## Mg<sub>2</sub>GeSiAs<sub>4</sub> in No. 121
GGA-PBEsol results
enthalpy of formation: -0.19 eV atom⁻¹

## Ti<sub>2</sub>Rh<sub>6</sub>B in No. 225
HSE results
enthalpy of formation: -0.87 eV atom⁻¹

## CsK2Br3 in I4/mmm
HSE results
remark: doubtful: it includes the strain energy of another functional's geometry
enthalpy of formation: -1.92 eV atom⁻¹

## RbSnS2F in P21/m
PET-MAD-S 1.6 (machine-learned potential) results
enthalpy of formation: -1.54 eV atom⁻¹

## MgScTa in No. 107
GGA-PBEsol results
enthalpy of formation: 0.12 eV atom⁻¹

## BaSrCa<sub>2</sub>As<sub>2</sub>O in No. 107
MACE-MPA-0 (machine-learned potential) results
enthalpy of formation: -1.77 eV atom⁻¹

## Ta2MoSi6 in C222
MS-B86bl results
enthalpy of formation: -0.42 eV atom⁻¹

## ordered Mg<sub>0.625</sub>Hg<sub>0.375</sub>S in No. 156
TPSS results
remark: doubtful: it includes the strain energy of another functional's geometry
enthalpy of formation: -0.97 eV atom⁻¹